Calculated properties

r2SCAN+U gives iron(II) niobate [P1] a density of 5.01 g/cm³.

PBE predicts that Ni₅Ge₂B [I4/mcm] has an energy of formation of -0.27 eV/atom.